{"formula": "Ru4VGe3", "sg": "I4/mmm", "case": "(100) slab, 4.2 Å film", "xc": "DFT (r2SCAN)", "surface energy [J/m^2]": 1.55}
{"formula": "Al2Cu4AgNi", "sg": "R3m", "case": "(11-20) slab, 6.2 Å film", "xc": "EAM (force field)", "surface energy [J/m^2]": 1.29}
{"formula": "CuZrHfSi4", "sg": "Cmcm", "case": "(001) slab, 7.3 Å film", "xc": "HISS", "remark": "doubtful: it includes the strain energy of another functional's geometry", "surface energy [J/m^2]": 1.96}
{"formula": "Ga6Ir4Y", "sg": "I-42m", "case": "(001) slab, 13.8 Å film", "xc": "MS0", "remark": "doubtful: it includes the strain energy of another functional's geometry", "surface energy [J/m^2]": 1.81}
{"formula": "Al3Pd", "sg": "Pnma", "case": "(100) slab, 10.1 Å film", "xc": "DFT (LDA)", "remark": "doubtful: it includes the strain energy of another functional's geometry", "surface energy [J/m^2]": 1.62}
{"formula": "Zn2Au2LaMg", "sg": "P-3m1", "case": "(10-10) slab, 15.5 Å film", "xc": "DFT-PBEsol", "surface energy [J/m^2]": 1.30}
{"formula": "Cd2CaCs2S4", "sg": "C2/m", "case": "(010) slab, 8.4 Å film", "xc": "DFT-PBEsol", "surface energy [J/m^2]": 0.53}
{"formula": "BiSnCuTe3", "sg": "P21/m", "case": "(100) slab, 9.0 Å film", "xc": "DFT-PBEsol", "surface energy [J/m^2]": 0.31}
{"formula": "Sc2Sr2O5", "sg": "C2/m", "case": "(110) slab, 7.7 Å film", "xc": "hybrid DFT (HSE06)", "surface energy [J/m^2]": 1.03}
{"formula": "Sn2Ni", "sg": "Pnma", "case": "(100) slab, 10.1 Å film", "xc": "hybrid DFT (HSE06)", "remark": "doubtful: it includes the strain energy of another functional's geometry", "surface energy [J/m^2]": 0.86}
{"formula": "Ag3Mg4", "sg": "I4/mmm", "case": "(100) slab, 6.6 Å film", "xc": "HISS", "remark": "doubtful: it includes the strain energy of another functional's geometry", "surface energy [J/m^2]": 0.97}
{"formula": "GaPd2Ba", "sg": "P63/mmc", "case": "(10-10) slab, 3.8 Å film", "xc": "hybrid DFT (HSE06)", "remark": "doubtful: it includes the strain energy of another functional's geometry", "surface energy [J/m^2]": 1.04}